| Compound | Symmetry | System | observed | Functional | Remark | Result |
|---|---|---|---|---|---|---|
| trigonal Y2SSeH2 | P-3m1, #164 | - | - | WC | - | hole mass (harmonic mean over directions) 0.224 m_e |
| tetragonal Ba-Cu-Ga-Sn compound BaCuGaSn2 | I4mm, #107 | lattice parameters set to BaPtGaSn2 values | - | r2SCAN+SOC | - | density of states within about 0.2 eV of the Fermi level 0.329 states/eV per atom |
| fluorite-type CoSi2 | - | under biaxial strain of +2% in the (111) plane | unstrained CoSi2 (CaF2 structure, Fm-3m): a = 5.356 Å (298 K); unstrained CoSi2 (cubic, Fm-3m): density 4.95 g/cm³ | r²SCAN | - | lattice constant a 5.362 Å; density 4.963 g/cm³; mean distance to the nearest neighbour 2.300 Å; shortest distance from Co to its first shell of neighbours 2.300 Å; longest distance from Co to its first shell of neighbours 2.329 Å; strain normal to the (111) plane -1.371 % |
| rhombohedral KHBr2 | R-3m, #166 | - | - | HSE06 | - | lattice constant a 5.188 Å; lattice constant c 19.26 Å; density 2.218 g/cm³; mean distance to the nearest neighbour 2.110 Å; shortest distance from Br to its first shell of neighbours 1.695 Å; longest distance from Br to its first shell of neighbours 1.695 Å |
| monoclinic scandium niobium selenide (ScNbSe4) | C2/m, #12 | - | - | MACE-MPA-0 (machine-learned potential) | - | formation energy -0.95 eV per atom |
| InB3N4 | Cm | +1% biaxial strain in the (001) plane | - | DD-RSH-CAM | - | calculated band gap 2.32 eV |
| rhombohedral Mg4BeSSe4 | R3m, #160 | - | - | r²SCAN | - | formation energy -1.34 eV per atom |
| orthorhombic Zr3HfCN3 | Pmm2, #25 | - | - | r²SCAN | - | volume 12.2 Å³ per atom |
| TlSe-type In0.5Ga0.5Te | - | - | - | SCAN | doubtful: the gap is so narrow that the bands may be crossed or inverted | calculated band gap 0.06 eV |
| hexagonal ordered BaAgAs0.5P0.5 | P-6m2, #187 | - | - | PET-MAD-S 1.6 (machine-learned potential) | - | volume 27.0 Å³ per atom |
| CuSi | Immm | - | - | HSE06 | - | formation energy 0.10 eV per atom |
| tetragonal BiIn2Ni4Ti4Sb | I-4, #82 | (001) biaxial strain, ε∥ = -1.5%, ε⊥ = 0 | - | CHGNet 0.3.0 (machine-learned potential) | - | lowest optical phonon at the zone centre (negative if imaginary) 51.14 cm⁻¹ |